DFT results

formula  symmetry  system  method  remark  result
Ga3N2As  P3m1, No. 156  -  DFT-PBEsol  -  theoretical density 5.898 g/cm^3; mean nearest-neighbour distance 2.030 Å; a-axis length 3.420 Å; c 17.35 Å; mean bond length between the As site and its 4 nearest neighbours 2.355 Å
PtPd2NiSi4  Pm  -  DFT-r2SCAN  -  N(E) within ~0.4 eV of E_F 0.265 states/eV per atom
Ga2TeSe  R3m, No. 160  -  PET-OMAD-S+D3(BJ) (machine-learned potential)  -  C44 16.59 GPa
PbSn2SSe2  P-3m1, No. 164  -3.6% (11-20) biaxial strain  DFT-PBE  -  computed band gap E_g 0.00 eV
gamma-GaSe  -  -1% (0001) biaxial strain  PBE+D3(BJ)  -  strain perpendicular to the (0001) plane 0.645 %
InAlPBi  Pmm2, No. 25  -  revTPSS  doubtful: it includes the strain energy of another functional's geometry  formation enthalpy -0.01 eV/atom
InGaAl2O6  Cm  -1% uniaxial strain along [100]  DFT-PBEsol  -  strain energy E_s 0.555 meV atom⁻¹; stress along the uniaxial loading direction (positive for tension) -1.455 GPa
HfZrTi2S8  P3m1, No. 156  +4.5% (0001) biaxial strain  DFT-r2SCAN  -  computed band gap E_g 0.27 eV
Sn2SeS  -  sheet, on the lattice of Ge2SeS  HSEsol  -  computed band gap E_g 1.56 eV
Bi2AsTe3  P-3m1, No. 164  -  DFT-PBEsol  -  formation enthalpy -0.01 eV/atom
Hf2CoNi2Si4  Imm2, No. 44  -  DFT-PBE  -  N(E) within ~0.2 eV of E_F 0.679 states/eV per atom
InAlPAs  P3m1, No. 156  -  DFT-PBEsol  -  computed lowest direct bandgap 0.718 eV